First-principles data

* fluorite-type CoF2: r2SCAN+U density 5.21 g/cm^3, energy above the convex hull of competing phases 36 meV per atom [observed: CoF2 (tetragonal, P42/mnm): density 4.46 g/cm³]
* HgInMg (I4mm, no. 107): DFT-r2SCAN density 8.13 g/cm^3, energy above the convex hull of competing phases 78 meV per atom, energy of cohesion 1.60 eV per atom, density of states at the Fermi energy 0.40 per eV per atom
* Ag2HgSiTe4 (P-42m, no. 111): r2SCAN+rVV10 density 6.38 g/cm^3, energy above the convex hull of competing phases 33 meV per atom, energy of cohesion 2.81 eV per atom
* TlTaB2O6 (Pmn21): DFT-r2SCAN density 6.01 g/cm^3, energy above the convex hull of competing phases 1 meV per atom, energy of cohesion 6.50 eV per atom
* Ga2GeTe (I-42d): r2SCAN+rVV10 density 5.38 g/cm^3, energy above the convex hull of competing phases -16 meV per atom, energy of cohesion 3.37 eV per atom
* AuI2K5O2 (Pbam, no. 55): DFT-r2SCAN density 4.03 g/cm^3, energy above the convex hull of competing phases -27 meV per atom, energy of cohesion 3.00 eV per atom
* Hg3I2Te2 (I213, no. 199): r2SCAN+rVV10 density 7.40 g/cm^3, energy above the convex hull of competing phases -46 meV per atom, energy of cohesion 1.73 eV per atom [observed: Hg3I2Te2 (monoclinic, C2/c): density 7.508 g/cm³ (calculated from X-ray cell)]
* ClCrS (I41md, no. 109): r2SCAN+rVV10 density 3.32 g/cm^3, energy above the convex hull of competing phases 285 meV per atom, energy of cohesion 3.72 eV per atom, density of states at the Fermi energy 0.53 per eV per atom
* BiIO (I4/mmm, no. 139): r2SCAN+rVV10 density 7.17 g/cm^3, energy above the convex hull of competing phases 22 meV per atom, energy of cohesion 3.36 eV per atom [observed: BiIO (P4/nmm): density 7.922 g/cm³]
* BiNbO4 (P2/c): DFT-r2SCAN density 7.66 g/cm^3, energy above the convex hull of competing phases 17 meV per atom, energy of cohesion 5.63 eV per atom [observed: BiNbO4 (phase not stated): density 7.297 g/cm³ (from XRD lattice parameters)]
* HfRh6Si4 (P-6m2): DFT-r2SCAN density 9.79 g/cm^3, energy above the convex hull of competing phases -6 meV per atom, energy of cohesion 6.19 eV per atom, density of states at the Fermi energy 0.33 per eV per atom
* GeB2O5 (C2221): DFT-r2SCAN density 2.71 g/cm^3, energy of cohesion 6.04 eV per atom
* Zn2Al3Sb3Te2 (C2): r2SCAN+rVV10 density 4.80 g/cm^3, energy above the convex hull of competing phases 28 meV per atom, energy of cohesion 3.13 eV per atom
* InO4V (I41/amd, no. 141): DFT-r2SCAN density 5.20 g/cm^3, energy above the convex hull of competing phases 61 meV per atom, energy of cohesion 5.29 eV per atom [observed: InO4V (phase not stated): density 4.61 g/cm³ (crystalline phase)]
* SnSO4 (Pnma): DFT-r2SCAN density 3.99 g/cm^3, energy above the convex hull of competing phases 45 meV per atom, energy of cohesion 4.39 eV per atom [observed: density 4.15 g/cm³ (experimental, not X-ray)]
* Ni3P (R3): DFT-r2SCAN density 7.99 g/cm^3, energy of cohesion 4.67 eV per atom, density of states at the Fermi energy 0.573 per eV per atom [observed: Ni3P (Fe3P type, I-4): density 7.7 g/cm³ (298 K)]
* NiAs-type PtSb (P63/mmc): DFT-r2SCAN density 12.59 g/cm^3, energy above the convex hull of competing phases 12 meV per atom, energy of cohesion 4.54 eV per atom, density of states at the Fermi energy 0.45 per eV per atom
* LiZnN (F-43m): DFT-r2SCAN density 4.98 g/cm^3, energy above the convex hull of competing phases -96 meV per atom, energy of cohesion 3.00 eV per atom [observed: density 4.61 g/cm³ (antifluorite type)]
* Pt3Rb2S4 (Fmmm, no. 69): DFT-r2SCAN density 6.42 g/cm^3, energy above the convex hull of competing phases -2 meV per atom, energy of cohesion 4.23 eV per atom
* pyrochlore Lu2O7Sn2: DFT-r2SCAN density 8.50 g/cm^3, energy above the convex hull of competing phases -18 meV per atom, energy of cohesion 5.98 eV per atom
* Ag3C6IrN6 (P-31m, no. 162): DFT-r2SCAN density 3.70 g/cm^3, energy above the convex hull of competing phases 294 meV per atom, energy of cohesion 5.35 eV per atom
* CNNbO3 (P21, no. 4): rev-vdW-DF2 density 3.08 g/cm^3
* thortveitite (Sc2Si2O7) (C2/m): DFT-r2SCAN density 3.39 g/cm^3, energy above the convex hull of competing phases -31 meV per atom, energy of cohesion 6.83 eV per atom [observed: density 3.39 g/cm³]
* B2KO6Ta (Pna21, no. 33): r2SCAN+rVV10 density 4.38 g/cm^3, energy above the convex hull of competing phases 21 meV per atom, energy of cohesion 6.66 eV per atom
* Ge2IrTh2 (C2/m, no. 12): DFT-r2SCAN density 11.34 g/cm^3, energy above the convex hull of competing phases 20 meV per atom, energy of cohesion 6.28 eV per atom, density of states at the Fermi energy 0.51 per eV per atom
* LiBeF3 (Fmmm): r2SCAN+rVV10 density 1.82 g/cm^3, energy above the convex hull of competing phases 90 meV per atom, energy of cohesion 4.96 eV per atom
* HgMg2Ra3 (P4/mmm, no. 123): DFT-PBEsol density 6.33 g/cm^3, density of states at the Fermi energy 0.65 per eV per atom
* orthorhombic CaO3Zr (Pnma, no. 62): DFT-r2SCAN density 4.62 g/cm^3, energy above the convex hull of competing phases -20 meV per atom, energy of cohesion 6.85 eV per atom [observed: density 4.621 g/cm³ (perovskite type, X-ray cell volume)]
* Tl3I2Br (Cmmm): r2SCAN+rVV10 density 6.82 g/cm^3, energy above the convex hull of competing phases 44 meV per atom, energy of cohesion 2.66 eV per atom
* 2H-CuInO2: DFT-r2SCAN density 6.38 g/cm^3
* AgCrS4Ti (P2/m, no. 10): r2SCAN+rVV10 density 4.26 g/cm^3, energy above the convex hull of competing phases 9 meV per atom, energy of cohesion 4.51 eV per atom
* TcRhSi2 (Fm-3m): DFT-r2SCAN density 8.44 g/cm^3, energy above the convex hull of competing phases 73 meV per atom, energy of cohesion 5.87 eV per atom, density of states at the Fermi energy 0.13 per eV per atom